[GGA-PBEsol] ordered Ge₁.₅Si₁.₅N₄ (R3, rhombohedral), biaxial ε_∥ = +1.6%, (0001) plane: calculated direct gap E_g,dir = 2.850 eV
[GFN1-xTB (tight binding)] Ge3Si (P-6m2), +2% uniaxial strain along [0001], other dimensions held: softest optical mode frequency at q = 0 (negative if unstable) = 45.08 cm⁻¹